| Compound | Functional | Remark | Enthalpy of reaction at 298 K [kJ/mol] |
|---|---|---|---|
| gas-phase reaction Bi(OtBu)3 + NH3 → Bi(NH2)(OtBu)2 + tBuOH | r2SCAN-D4//PBE0-D3(BJ) | not checked against measurements | 37.0 |